{"formula": "TiCoGa2", "sg": "No. 63", "case": "(001) facet, t_film = 12.3 Å", "xc": "MACE-MPA-0 (machine-learned potential)", "surface energy σ [J m-2]": 1.71}
{"formula": "Fe6PtPdNi2", "sg": "P4mm", "case": "(110) surface, 5.6 Å film", "xc": "HSEsol", "remark": "doubtful: it includes the strain energy of another functional's geometry", "surface energy σ [J m-2]": 2.23}
{"formula": "ScRu2Bi", "sg": "No. 225", "case": "(110) facet, t_film = 4.5 Å", "xc": "LDA", "remark": "doubtful: it includes the strain energy of another functional's geometry", "surface energy σ [J m-2]": 1.61}
{"formula": "pyroxene-type BiGaO3", "case": "(001) facet, t_film = 19.8 Å", "xc": "r2SCAN+SOC", "remark": "doubtful: it includes the strain energy of another functional's geometry", "surface energy σ [J m-2]": 1.43}
{"formula": "HfMnIrRh", "sg": "No. 216", "case": "(110) facet, t_film = 6.6 Å", "xc": "LDA", "remark": "doubtful: it includes the strain energy of another functional's geometry", "surface energy σ [J m-2]": 2.54}
{"formula": "Sc5Sb4S", "sg": "No. 139", "case": "(100) facet, t_film = 6.0 Å", "xc": "HSEsol", "remark": "doubtful: it includes the strain energy of another functional's geometry", "surface energy σ [J m-2]": 1.24}
{"formula": "RbAlO2", "sg": "No. 122", "case": "(110) facet, t_film = 4.0 Å", "xc": "WC", "remark": "doubtful: it includes the strain energy of another functional's geometry", "surface energy σ [J m-2]": 1.27}
{"formula": "TiMo", "sg": "Pmmn", "case": "(001) surface, 8.9 Å film", "xc": "PBEsol", "surface energy σ [J m-2]": 2.32}
{"formula": "TaVN", "sg": "No. 156", "case": "(11-20) facet, t_film = 6.0 Å", "xc": "PET-OMat-S (machine-learned potential)", "surface energy σ [J m-2]": 2.68}
{"formula": "Zr4RhGa", "sg": "No. 97", "case": "(100) facet, t_film = 13.3 Å", "xc": "PET-OMat-S (machine-learned potential)", "surface energy σ [J m-2]": 1.66}
{"formula": "Ag3In", "sg": "No. 59", "case": "(001) facet, t_film = 15.3 Å", "xc": "TM", "remark": "doubtful: it includes the strain energy of another functional's geometry", "surface energy σ [J m-2]": 0.99}
{"formula": "RbCrI3", "sg": "No. 12", "case": "(100) facet, t_film = 20.4 Å", "xc": "HSE06", "surface energy σ [J m-2]": 0.07}
{"formula": "Be2Re", "sg": "P63/mmc", "case": "(10-10) surface, 7.5 Å film", "xc": "PBEsol", "surface energy σ [J m-2]": 3.94}
{"formula": "Na5HCl4", "sg": "I4/mmm", "case": "(100) surface, 3.9 Å film", "xc": "SevenNet-l3i5 (machine-learned potential)", "surface energy σ [J m-2]": 0.26}
{"formula": "SrAl2", "sg": "No. 191", "case": "(11-20) facet, t_film = 6.9 Å", "xc": "r2SCAN", "remark": "doubtful: it includes the strain energy of another functional's geometry", "surface energy σ [J m-2]": 1.05}
{"formula": "VPd7", "sg": "No. 139", "case": "(100) facet, t_film = 3.9 Å", "xc": "PBEsol", "surface energy σ [J m-2]": 1.92}
{"formula": "Mn2As", "sg": "F-43m", "case": "(110) surface, 7.7 Å film", "xc": "SevenNet-l3i5 (machine-learned potential)", "surface energy σ [J m-2]": 1.95}
{"formula": "In2O3", "sg": "R-3", "case": "(11-20) surface, 8.3 Å film", "xc": "PET-OMAD-S (machine-learned potential)", "surface energy σ [J m-2]": 1.18}
{"formula": "TaAu5", "sg": "No. 123", "case": "(110) facet, t_film = 8.2 Å", "xc": "EAM (force field)", "surface energy σ [J m-2]": 1.11}
{"formula": "Pb3SnS3Se", "sg": "No. 160", "case": "(11-20) facet, t_film = 10.4 Å", "xc": "HISS+SOC", "remark": "doubtful: it includes the strain energy of another functional's geometry", "surface energy σ [J m-2]": 0.25}
{"formula": "BaH2TeO2F4", "sg": "Pmn21", "case": "(100) surface, 16.4 Å film", "xc": "rMS-RPBEl", "remark": "doubtful: it includes the strain energy of another functional's geometry", "surface energy σ [J m-2]": 0.06}
{"formula": "Rb2TcBr2I4", "sg": "No. 12", "case": "(001) facet, t_film = 18.9 Å", "xc": "r2SCAN", "remark": "doubtful: a label or description may not fit the structure that was computed", "surface energy σ [J m-2]": 0.08}
{"formula": "Mg6In2Ga", "sg": "P-62m", "case": "(10-10) surface, 6.9 Å film", "xc": "r2SCAN", "surface energy σ [J m-2]": 0.67}
{"formula": "Ta2Pd", "sg": "No. 69", "case": "(010) facet, t_film = 12.8 Å", "xc": "PBEsol", "surface energy σ [J m-2]": 2.60}